perturbation theory (r2SCAN+U) gives W₃TeO₁₂ in P1 an optical dielectric constant (AMSET input) of 5.2.
perturbation theory (r2SCAN) gives KTlBr4 in Pnna an optical dielectric constant (AMSET input) of 3.5.